First-principles data

DFT-PBEsol predicts that PtAgZn6 [P-6m2] (remark: without LO-TO splitting) has a highest Γ-point phonon frequency of 210 cm^-1.
DFT (r2SCAN) gives monoclinic InGa₂PAs₂ [Cm, #8] (remark: without LO-TO splitting) a highest Γ-point phonon frequency of 352 cm^-1.
MACE-MPA-0 (machine-learned potential) predicts that TaPt5 [C2/m] (remark: without LO-TO splitting) has a highest Γ-point phonon frequency of 157 cm^-1.
SOGGA11 predicts that hexagonal TiCu₂ [P6/mmm, #191] (remark: without LO-TO splitting) has a highest Γ-point phonon frequency of 224 cm^-1.